## C in Fd-3m, interstitial Na
HSE06 hybrid DFT results
remark: the carriers may be the host's own; a lower state may be missing; this method missed its lab check on levels
ZPL position for hole capture by a center of charge 0: 3.90 eV
Franck-Condon shift dFC for capture of a hole by a center of charge 0: 1.29 eV
average phonon energy for hole capture in charge state 0: 58 meV
lower bound on the Huang–Rhys factor S for hole capture in charge state 0: 22.1
ΔEb (classical, nonradiative hole capture, q = 0): 1.32 eV
vertical emission energy for radiative hole capture by the 0 state: 2.61 eV

## NH₂/NH-terminated amorphous Si₃N₄ (4.3 NH₂/nm², 4.3 NH/nm²), reaction [C2H2N3]* + Mo(CO)6 → [C2H2N3]Mo(CO)5* + CO at a full inhibitor layer of 1,2,4-triazole (bound by triazole + NH2* → C2H2N3* + NH3; 3.4 per nm²), less one molecule per cell,, 1.16 nm² cell
ωB97M-V//r²SCAN+rVV10 results
remark: not checked against measurements; its edge-sharing tetrahedra may be unusually reactive; one patch of a glass that a learned potential made; the slab has a lower form
ETS relative to the separated reactants: 0.48 eV
energy barrier with respect to the adsorbed state: 1.27 eV
ΔE_rxn (separated reactants → adsorbed products): -0.42 eV
ΔE_rxn (separated reactants → separated products): -0.12 eV

## near-interface N dangling bond back-bonded to two Si and one Al for Si₃N₄ on polar Al₀.₂₅Ga₀.₇₅N faces, 1.2 Å into the amorphous Si3N4 from interface 1, the metal face, (0001), of Al0.25Ga0.75N against Si3N4, total charge +1, reaction: N-H + H on an anion → bare N + H2
r²SCAN + harmonic transition-state theory results
remark: one path at one site in one model; an end point may not be fully relaxed; more than one step, with one saddle converged; a lower spin state wasn't relaxed; no saddle lies above both ends; only H's modes are counted, with one too many at the saddle; no tunnelling; not checked against measurements
kH/kD for the forward reaction at 125 °C: 4.6
kH/kD for the forward reaction at 400 °C: 2.0

## HCl/m-ZrO₂(1̄11) at a coverage of 5.3 HCl per nm², starting from the clean surface, removal of one surface atom as ZrCl4(g), 1.33 nm² cell
RPBE//r²SCAN+rVV10 results
remark: not checked against measurements; a rebuilt layer, which a real surface needn't reach; an upper bound
ΔE_removal at the most favorable site found, with any ligands drawn from the surface: 2.45 eV

## gas-phase proton-transfer reaction RhCl₃ + N₂H₄ → Rh(NH₂NH)Cl₂ + HCl
PW6B95-D3(BJ)//ωB97X-D3(BJ) results
remark: the same calculation in ωB97M-V missed its lab check on activation energies; the saddle lies below the separated products; a ground state's spin is unsure
H(TS) − H(separated reactants) at 298 K on the singlet (S = 0) surface: -141.3 kJ mol⁻¹

## gas-phase ion-pair formation e⁻ + SnMe3F → SnMe2F⁺ + CH3⁻ + e⁻
PBE0-D3(BJ)//ωB97X-D3(BJ) results
remark: not checked against measurements
thermodynamic energy threshold E_thr at 0 K: 10.01 eV

## 3C-silicon carbide, gold at an interstitial site, charge +1
DFT (PBEsol) results
remark: from a small supercell, whose images affect the defect strongly
minimum principal value of the onsite force-constant tensor Φii of the gold atom: 4.3 eV/Å²
on-site force constant of Au along the intermediate principal axis: 18.8 eV/Å²
maximum principal value of the onsite force-constant tensor Φii of the gold atom: 26.1 eV/Å²

## dangling bond of a carbon antisite (top-layer silicon site, bonded to three carbon atoms) near the polar-face 4H-SiC–SiO₂ interface of model 4, 0.9 Å into the 4H-SiC from interface 1, the Si face, (0001), of 4H-SiC against SiO2, total charge 0, reaction: C• + H2O → C-OH + H
r²SCAN+rVV10 + transition-state theory with a kT/h prefactor results
remark: one path at one site in one model; not checked against measurements
log10 of the zero-point-energy-corrected forward reaction frequency in Hz (s⁻¹) at 125 °C: -12.1
log10 of the zero-point-energy-corrected forward reaction frequency in Hz (s⁻¹) at 400 °C: -1.6
base-10 logarithm of the reverse rate constant (s⁻¹) including zero-point energy at 125 °C: 3.8
base-10 logarithm of the reverse rate constant (s⁻¹) including zero-point energy at 400 °C: 7.8

## rutile TiO2 with 2 La for Ti and 2 Cl for O in 8 formula units, lowest arrangement found, stress-free, space group P1, the ideal rutile cell's axes a ≤ b
DFT (PBEsol) results
remark: not checked against measurements; the rutile cell is probably only metastable; the rutile cell is partly reconstructed
lattice parameter a: 5.201 angstrom
lattice parameter b: 5.217 angstrom
unit-cell dimension c: 3.165 angstrom
volume per f.u.: 41.33 Å³
maximum deviation of the cell angles from 90°: 15.0 degrees

## gaseous SiMe(CF3), name: methyl(trifluoromethyl)silicon
ωB97X-D3(BJ) results
min. Si-C distance (centre to ligand): 1.879 angstrom
largest Si–C separation between centre and ligand: 1.977 angstrom
carbon–silicon–carbon angle: 94 degrees

## Al(CH₃CH(CH₂)CH₃)2I* dissociation to Al(CH₃CH(CH₂)CH₃)I* + CH₃CH(CH₂)CH₃* on the Al/Sc termination of Al₃Sc(111)
harmonic transition-state theory on r²SCAN+rVV10//rev-vdW-DF2 results
remark: the same calculation in rev-vdW-DF2 missed its lab check on barriers
300 °C reverse rate constant per site at unit coverages, log10(k/s⁻¹): 5.1
log10 of the reactive sticking coefficient at 300 °C: 0.0

## the aqueous cleavage of the Si-O bond of Si(OH)3-OH by NH3, 3 further explicit waters, etchant at 1 mol/L, an alternative to the lowest path found, associative path
r²SCAN-D4/SMD//B3LYP-D4 results
remark: this method missed its lab check
largest free energy barrier at 25 °C measured from the reactants or any preceding minimum: 99.4 kJ mol⁻¹

## bare Cu(111), reaction Mo(NtBu)2(NMe2)2 → C12H29MoN4* + H* (by C-H scission; Mo(NtBu)2(NMe2)2 = bis(tert-butylimido)bis(dimethylamido)molybdenum), 1.48 nm² cell, gas at 10 Pa
transition-state theory on rev-vdW-DF2//r²SCAN+rVV10 results
remark: this method missed its lab check on sticking probabilities; assumes that the H is carried off; with estimated vibrations
log10 of the net rate per site in s⁻¹ at 150 °C, ignoring competing reactions: -2.4
log10 of the net rate per site in s⁻¹ at 250 °C, ignoring competing reactions: -2.9
log10 of the net rate per site in s⁻¹ at 350 °C, ignoring competing reactions: -3.2
log10 of the net rate per site in s⁻¹ at 450 °C, ignoring competing reactions: -3.4

## gas-phase reaction BH2(NEt2) → BH2(NHEt) + C2H4
ωB97M-V//PBE0-D3(BJ) results
remark: not checked against measurements
Δ‡H at 298 K (one step): 361.6 kJ mol⁻¹
single-step Gibbs free energy barrier at 298 K and 1 bar: 357 kJ mol⁻¹
single-step Gibbs free energy barrier at 500 K and 1 bar: 353 kJ mol⁻¹
single-step Gibbs free energy barrier at 700 K and 1 bar: 349 kJ mol⁻¹

## AlMe3 adsorbed on fluorinated wurtzite ZnO(10-10), with 11.9 F per nm², coverage 0.75 per nm², intact
rev-vdW-DF2//r²SCAN+rVV10 results
remark: not checked against measurements; counts from the monomer, though the vapour can be largely dimers; the surface is metastable, as it has a lower form; a bond of the surface opens
energy of adsorption, negative when adsorption is favorable: -1.49 eV

## β-ZrF₄(100) with one ZrF₄ adunit, reaction Zr* + 4 F* + 2 H(Me2amd)(g) → ZrF2(Me2amd)2(g) + 2 HF(g) (Me2amd = N,N'-dimethylacetamidinate) at the added Zr atom (originally bonded to 6 F), 1.54 nm² cell
RPBE//r²SCAN+rVV10 results
remark: r2SCAN+rVV10 missed its lab check on which materials etch
net reaction energy per atom removed: 1.21 eV

## bare Ru(0001), ordered monolayer of the thiol C12H23F3S (R-SH → RS* + ½ H2, R = 12,12,12-trifluorododecyl), 4.54 molecules per nm², 2 per cell
r²SCAN+rVV10 on rev-vdW-DF2 geometries results
remark: not checked against measurements
grafting energy per molecule from the vapour onto the ungrafted surface (favourable when negative): -3.31 eV
work function Φ of the uncoated substrate: 5.16 eV

## isolated neutral Ni–Sn diatomic system, lowest electronic state found
scalar-relativistic r²SCAN results
HOMO energy at 0.7 Å: -5.84 eV
HOMO energy at 0.8 Å: -5.31 eV
HOMO energy at 0.9 Å: -5.60 eV
HOMO energy at 1 Å: -5.31 eV
HOMO energy at 1.1 Å: -5.36 eV
HOMO energy at 1.2 Å: -4.79 eV

## free-standing HfO₂ slab (parent phase: polar orthorhombic Pca21, orientation: (011), cation layers: 8), polar axis c, with 1 H2O taken up on each face per 37 Å² cell
r²SCAN+rVV10 results
remark: not checked against measurements
percent change in the distance between cation planes 7 and 8 with respect to the bulk (counting from the positively polarized surface): -10.9 %

## silicon (Si), substitutional rhenium atom, charge +1, spin 1, about Td symmetry, nucleus: Si with 3 Si at 2.37 Å and 1 Re at 2.41 Å, 2.41 Å from the atom with the most spin, mean of 4 alike
HSE06 hybrid DFT results
remark: a mean over unlike nuclei or directions
site spin magnetisation (Voronoi-cell integration): -0.005 electrons
atomic s spin population ρs (PAW sphere): -0.007 electrons
Np↑ − Np↓ in the atom's PAW sphere: -0.029 electrons
Nd↑ − Nd↓ in the atom's PAW sphere: 0.011 electrons

## aqueous conversion of [ZnF2(OH)(H2O)]⁻ (tetrahedral, singlet) to [ZnF2(OH)]⁻ (trigonal planar, singlet), balanced by liquid water
PBE0-D3(BJ)/SMD//B3LYP-D4 with no outer waters results
remark: not checked against measurements
standard Gibbs free energy change at 25 °C: 13.6 kJ mol⁻¹

## bare (001) face of TiSi₂ in the C54 structure (Strukturbericht notation), reaction Mo(NtBu)2(NMe2)2 → Mo(NtBu)2(NMe2)* + NMe2* (Mo(NtBu)2(NMe2)2 = bis(tert-butylimido)bis(dimethylamido)molybdenum), 1.57 nm² cell
r²SCAN+rVV10 results
remark: not checked against measurements; other bonds change too; the slab has a lower form
ΔE_rxn (separated reactants → adsorbed products, surface annealed): -4.95 eV

## single Ru adatom on 1 ML pseudomorphic Au/W(110)
DFT (PBEsol) results
remark: the same calculation in r2SCAN+rVV10 missed its lab check on metal adatoms; the added element's arrangement is assumed
adatom adsorption energy E_ads (gas-phase atom as zero, negative if bound): -4.110 eV

## α-arsenic triselenide, silicon on the selenium site, on the 4e site with 2 As neighbours at a mean 2.43 Å
DD-RSH-CAM results
remark: a further charge may be stable
q_max (stable charge states): 2 e
lowest value of q among the stable charge states: -2 e

## RuAl (110) surface, bare before adsorption, with 4.0 × 10¹⁴ O atoms/cm² adsorbed, reaction O(g) → O(surface), 1.00 nm² cell
r²SCAN+rVV10 results
remark: this method missed its lab check; r2SCAN+rVV10's magnetism here may be an artefact; this coverage is unstable against its neighbours, or a lower structure was missed
average reaction energy from zero to this coverage: -6.13 eV

## borosilicate glass (BSG) wet-etch step in which aqueous HF₂⁻ cleaves the B–O bond of the model cluster [B(OH)₃-OSiH₃]⁻, 3 further explicit waters, etchant at 1 mol/L, dissociative path
DLPNO-CCSD(T)/CBS//B3LYP-D4 plus ωB97M-V/SMD solvation results
remark: this method missed its lab check; the change with temperature is unreliable; continuum solvation is poor at so high a charge
lg(k/s⁻¹) per bond from Eyring theory at 80 °C and c(etchant) = 1 mol/L: 3.9

## a-GaZnO (Ga:Zn = 2:1), Ga atom (bonded to 4 O at 1.83 to 1.88 Å), defect-free, quenched sample 2
r2SCAN meta-GGA results
remark: such values missed their lab check; a learned potential made the glass
NQCC C_Q for Ga-71: -8.1 MHz
quadrupolar asymmetry parameter ηQ: 0.84

## gas-phase reaction Lu(OiPr)3 → LuH(OiPr)2 + Me2CO
ωB97M(2)//PBE0-D3(BJ) results
remark: not checked against measurements
ΔH_298K for the reaction: 216.6 kJ mol⁻¹

## gas-phase reaction CoCp(CO)(PH3) → CoCp(PH3) + CO
a collision-limit estimate on r²SCAN-D4//PBE0-D3(BJ) results
remark: not checked against measurements
upper bound on log10(k∞/s⁻¹) at 200 °C: -2.6
upper bound on log10(k∞/s⁻¹) at 300 °C: 1.1
upper bound on log10(k∞/s⁻¹) at 400 °C: 3.7

## bare surface of noncrystalline InGaZnO₄, etch step *ZnBr + HBr(g) → *ZnBr-Br + H (on 1 O) (HBr splitting its H-Br bond; once the site has reacted with 1 HBr), at a site with one Zn that starts bonded to O at 1.95, O at 2.03, O at 2.04 and Br at 2.41 Å, 1.16 nm² cell
r²SCAN+rVV10 results
remark: one patch of a glass that a learned potential made
vibrational zero-point correction to ΔE‡ with respect to the pre-reaction adsorption complex: -0.04 eV
ZPE correction to ETS (referenced to the separated reactants): -0.01 eV
zero-point contribution to the adsorption energy of the reactant: 0.04 eV
ΔZPE_rxn (separated reactants → product): 0.13 eV

## six-coordinate site of α-AlF₃(011̄2), ligand transfer F* + Si(CH3)4 → CH3* + SiF(CH3)3, which hands CH3 to a top Al atom (originally bonded to 6 F), 1.92 nm² cell
RPBE//r²SCAN+rVV10 results
remark: not checked against measurements; the product has a lower form
ΔE_rxn (separated reactants → separated products): 2.09 eV
desorption energy of the volatile product: 0.39 eV

## reaction 11 Al(C2H5)3(g) + 2 Ta(CH3)3Cl2(g) → Ta2Al(s) + 6 Al(C2H5)2(CH3)(g) + 4 Al(C2H5)2Cl(g) + 13/2 C2H4(g) + 13/2 C2H6(g)
ωB97M(2) with measured sublimation enthalpies and rev-vdW-DF2's formation energy of the solid results
remark: the same calculation in ωB97M-V missed its lab check
reaction enthalpy ΔH at T = 298 K: -2.70 eV